At the r²SCAN on HSE06 geometries level, a pair made of a hafnium atom occupying an aluminum lattice site and hydrogen at an interstitial site in wurtzite AlN [P63mc] (-1 charge state, S = 1/2, symmetry close to C1) shows a sum of Al atomic spin populations of 0.36 electrons, a sum of H atomic spin populations of 0.00 electrons, a sum of Hf atomic spin populations of 0.30 electrons and a sum of N atomic spin populations of 0.33 electrons.
At the PBEsol on HSE06 geometries level, a pair made of aluminum at a substitutional site and beryllium at a substitutional site in diamond (C) (q = 0, S = 1/2, approximate Cs symmetry) shows a sum of Al atomic spin populations of 0.05 electrons, a sum of Be atomic spin populations of 0.01 electrons and a sum of C atomic spin populations of 0.94 electrons.
At the r²SCAN on HSE06 geometries level, a pair made of a magnesium atom occupying an aluminum lattice site and hydrogen at an interstitial site in θ-Al2O3 [C2/m] (charge state +1, total spin 1/2, Al site with CN = 6 (avg. Al–O 1.93 Å), point group ≈ C1) (remark: HSE06, which gave the structure, may spread the hole too far) shows a sum of Al atomic spin populations of -0.02 electrons, a sum of H atomic spin populations of 0.00 electrons, a sum of Mg atomic spin populations of 0.00 electrons and a sum of O atomic spin populations of 1.02 electrons.
According to PBEsol on HSE06 geometries, a pair made of an aluminum atom occupying a zirconium lattice site and a tantalum atom occupying a zirconium lattice site in m-ZrO2 (+1 charge state, S = 1/2, symmetry close to C1) (remark: a lower, rearranged state exists) has a sum of Al atomic spin populations of -0.01 electrons, a sum of O atomic spin populations of 1.04 electrons, a sum of Ta atomic spin populations of 0.00 electrons and a sum of Zr atomic spin populations of -0.04 electrons.
At the DD-PBE0 on HSE06 geometries level, Al on Hf's site next to W on Hf's site in monoclinic HfO2 [P21/c] (charge -2, spin 3/2, about C1 symmetry) shows a sum of Al atomic spin populations of 0.00 electrons, a sum of Hf atomic spin populations of 0.11 electrons, a sum of O atomic spin populations of 0.63 electrons and a sum of W atomic spin populations of 2.26 electrons.
At the r²SCAN on HSE06 geometries level, Al on Ti's site next to F on O's site in anatase TiO2 [I41/amd] (charge +1, spin 1/2, about C1 symmetry) (remark: a lower, rearranged state exists) shows a sum of Al atomic spin populations of -0.01 electrons, a sum of F atomic spin populations of 0.01 electrons, a sum of O atomic spin populations of 1.04 electrons and a sum of Ti atomic spin populations of -0.05 electrons.
At the DFT-HSE06 level, a pair made of an aluminum atom occupying a gallium lattice site and a magnesium atom occupying a gallium lattice site in beta-Ga2O3 [C2/m] (charge +1, spin 1, on the Ga site with 6 O at a mean 2.00 Å and the Ga site with 6 O at a mean 2.00 Å, about C1 symmetry) shows a sum of Al atomic spin populations of -0.01 electrons, a sum of Ga atomic spin populations of -0.02 electrons, a sum of Mg atomic spin populations of -0.01 electrons and a sum of O atomic spin populations of 2.04 electrons.
According to DD-PBE0 on HSE06 geometries, a pair made of an aluminum atom occupying a zinc lattice site and a copper atom occupying a zinc lattice site in wurtzite ZnO [P63mc] (q = +1, S = 1/2, approximate Cs symmetry) has a sum of Al atomic spin populations of 0.00 electrons, a sum of Cu atomic spin populations of 0.78 electrons, a sum of O atomic spin populations of 0.21 electrons and a sum of Zn atomic spin populations of 0.01 electrons.
According to PBEsol on HSE06 geometries, a pair made of an aluminum atom occupying a silicon lattice site and an aluminum atom occupying a silicon lattice site in 4H-SiC (4H polytype, q = -1, S = 1/2, Si(h)–Si(h) pair, ≈Cs point group) has a sum of Al atomic spin populations of 0.05 electrons, a sum of C atomic spin populations of 0.90 electrons and a sum of Si atomic spin populations of 0.05 electrons.
At the r²SCAN on HSE06 geometries level, a pair made of an aluminum atom occupying a tin lattice site and a tantalum atom occupying a tin lattice site in rutile SnO2 (q = +1, S = 1/2, approximate Cs symmetry) shows a sum of Al atomic spin populations of -0.01 electrons, a sum of O atomic spin populations of 1.03 electrons, a sum of Sn atomic spin populations of -0.02 electrons and a sum of Ta atomic spin populations of 0.00 electrons.
At the PBEsol on HSE06 geometries level, Al on Ge's site next to N on Ge's site in diamond-cubic Ge [Fd-3m] (at the measured lattice, charge -1, spin 1/2, about Cs symmetry) (remark: this charge is never the stable one) shows a sum of Al atomic spin populations of 0.01 electrons, a sum of Ge atomic spin populations of 0.88 electrons and a sum of N atomic spin populations of 0.11 electrons.
According to DD-PBE0 on HSE06 geometries, a pair made of an aluminum atom occupying a hafnium lattice site and an aluminum atom occupying a hafnium lattice site in ordered Hf0.5Zr0.5O2 [Pc] (spin-1/2 center of approximate C1 symmetry in the -1 charge state, polar o-phase, Hf and Zr ordered on alternate (001) planes) (remark: this charge is never the stable one) has a sum of Al atomic spin populations of -0.01 electrons, a sum of Hf atomic spin populations of 0.00 electrons, a sum of O atomic spin populations of 1.02 electrons and a sum of Zr atomic spin populations of -0.01 electrons.
According to DD-PBE0 on HSE06 geometries, a pair made of an aluminum atom occupying a silicon lattice site and a fluorine atom occupying an oxygen lattice site in tetragonal HfSiO4 [I41/amd] (q = -1, S = 1/2, approximate Cs symmetry) (remark: this charge is never the stable one) has a sum of Al atomic spin populations of 0.00 electrons, a sum of F atomic spin populations of 0.05 electrons, a sum of Hf atomic spin populations of 0.70 electrons, a sum of O atomic spin populations of 0.22 electrons and a sum of Si atomic spin populations of 0.03 electrons.
At the DD-PBE0 on HSE06 geometries level, Al on B's site next to B on N's site in h-BN [P63/mmc] (at the measured lattice, charge -1, spin 1/2, about Cs symmetry) shows a sum of Al atomic spin populations of 0.12 electrons, a sum of B atomic spin populations of 0.69 electrons and a sum of N atomic spin populations of 0.19 electrons.
According to DFT-HSE06, Al on Y's site next to interstitial O in cubic Y2O3 [Ia-3] (charge +1, spin 1/2, on the Y site with 6 O at a mean 2.28 Å, about C1 symmetry) (remark: this charge is never the stable one) has a sum of Al atomic spin populations of 0.00 electrons, a sum of O atomic spin populations of 1.03 electrons and a sum of Y atomic spin populations of -0.03 electrons.